First-principles data

MnCoIO6 in P-31c by r2SCAN+U => in-plane (ab) electron effective mass 0.76 m_0, effective electron mass in the c direction 0.77 m_0
Cr2ScRb3S6 in C2/m by r²SCAN => net magnetization 0.50 Bohr magnetons per atom
RbK2PuF6 in P21/c by HSE06 => calculated minimum direct energy gap 3.41 eV
Sn4Pt4Sc3 in Immm by r²SCAN => reflectivity at 450 nm 49 %, reflectivity at 550 nm 48 %, reflectivity at 633 nm 50 %, reflectivity at 650 nm 51 %